Simulation summary

clean Al(111), ordered monolayer of the thiol C4H10S (R-SH → RS* + ½ H2, R = butyl), 3.63 × 10¹⁴ molecules/cm², 1 per cell by rev-vdW-DF2 (remark: this kind of calculation missed its lab check; such changes were mostly too negative; a thicker slab binds a little more weakly) -> WF shift vs. uncoated substrate -0.85 eV
clean Cu(100), ordered monolayer of the carboxylic acid C7HF5O2 (R-COOH → RCOO* + ½ H2, R = pentafluorophenyl), 3.16 × 10¹⁴ molecules/cm², 2 per cell by r²SCAN+rVV10 on rev-vdW-DF2 geometries (remark: this kind of calculation missed its lab check; such changes were mostly too negative) -> WF shift vs. uncoated substrate 0.08 eV